Computed values

| Formula | Symmetry | System | experiment | Method | Result |
|---|---|---|---|---|---|
| NbTi2ZrSi8 | #6 | -1% uniaxial strain along [100] | - | r²SCAN | lattice parameter a 7.066 Å; cell length b 3.608 Å; c 7.256 Å; density ρ 4.669 g/cm3; mean NN distance 2.506 Å; shortest Nb–X distance (X in the first shell) 2.644 Å |
| W4TaZrN6 | #156 | - | - | GGA-PBEsol | lattice parameter a 2.922 Å; c 16.77 Å; density ρ 14.62 g/cm3; mean NN distance 2.156 Å; shortest Ta–X distance (X in the first shell) 2.196 Å; maximum first-shell Ta–neighbour separation r_max 2.203 Å |
| ordered Ta0.25Nb0.75N | #166 | - | - | r²SCAN | lattice parameter a 3.121 Å; c 30.48 Å; density ρ 9.990 g/cm3; mean NN distance 2.193 Å |
| W3GeSi5 | #42 | at 16 GPa | - | r²SCAN | lattice parameter a 4.472 Å; cell length b 13.41 Å; c 7.726 Å; density ρ 10.96 g/cm3; mean NN distance 2.551 Å; shortest Si–X distance (X in the first shell) 2.535 Å |
| TaOsHgZn | P4mm | at 8 GPa | - | GGA-PBEsol | lattice parameter a 3.227 Å; c 6.020 Å; density ρ 16.88 g/cm3; mean NN distance 2.593 Å |
| FeSb3 (iron triantimonide) | #204 | - | a = 9.212 Å (skutterudite) | GGA-PBEsol | lattice parameter a 9.045 Å; density ρ 7.559 g/cm3; mean NN distance 2.511 Å; shortest Sb–X distance (X in the first shell) 2.511 Å; maximum first-shell Sb–neighbour separation r_max 2.511 Å |
| CsCl-type HgMn | Pm-3m | - | a = 3.318 Å (α, CsCl type) | GGA-PBEsol | lattice parameter a 3.236 Å; density ρ 12.53 g/cm3; mean NN distance 2.802 Å |
| VTiO4 | #31 | - | - | GGA-PBE | lattice parameter a 2.903 Å; cell length b 9.272 Å; c 4.626 Å; density ρ 4.343 g/cm3; mean NN distance 1.905 Å |